Computed values

ZrTiC (Imma) | r2SCAN | volume: 15.4 Å³/atom
(010) ordered Hf0.5Ti1.5N surface (Amm2) | RPBE | adsorption energy of O by RPBE: -2.91 eV | adsorption energy of C by RPBE: 1.77 eV | adsorption energy of C less that of O by RPBE: 4.68 eV
SrRuGe (P4/nmm) | r2SCAN | formation energy: -0.53 eV/atom
K16Na16PbO3(TeO3)15 (P3) | r2SCAN | density: 3.77 g/cm³ | energy above competing phases: 70 meV/atom | cohesive energy: 3.69 eV/atom
alpha-B | r2SCAN | formation energy: 0.00 eV/atom; vs experiment: B (amorphous): formation enthalpy = 0.9 kcal/mol (298 K, relative to crystalline beta boron)
CdAl2Se4 (Fd-3m) | r2SCAN | density: 4.99 g/cm³ | energy above competing phases: 58 meV/atom | cohesive energy: 3.54 eV/atom; vs experiment: density = 5.13 g/cm³ (spinel, high-pressure phase, made at 4.5 GPa and 400 C, X-ray density)
(102) tetragonal BaNi2As2 surface, spin polarisation off | r2SCAN | work function: 3.78 eV
(010) ScSe2S surface (Cmcm) | r2SCAN (remark: on (010), nearest to Se) | barrier to splitting gaseous H2 in r2SCAN: 2.078 eV | energy of H2's fragments side by side in r2SCAN: 1.14 eV | transition-state energy for splitting H2 in r2SCAN: 2.08 eV
Ti4C3N (Pm-3m) | r2SCAN | net magnetic moment: 0.00 μB/atom
hcp Fe (P63/mmc), double counting: fixed, kelvin: 600 | r²SCAN+DMFT at 600 K with a fixed double counting, paramagnetic | paramagnet's gap by DMFT: 0.0 eV; vs experiment: Fe (phase not stated): band gap = 0 eV (a metal, no gap)
CsI4 (P21/c) | r²SCAN+rVV10 | formation energy: -0.77 eV/atom
Mg2CdO3 (P-3m1) | r²SCAN+rVV10 | net magnetic moment: 0.00 μB/atom
Ge3TeSe2 (P-3m1) | rev-vdW-DF2 | volume: 23.8 Å³/atom
half-Heusler ZrCoBi | r²SCAN+rVV10 | bulk modulus: 135 GPa
La2ZnO2 (I4/mmm) | r2SCAN | bulk modulus: 57 GPa
(100) Sr3Al2O6 surface (P21/c) | r²SCAN+rVV10 | semilocal ionisation energy: 3.55 eV | semilocal electron affinity: -0.94 eV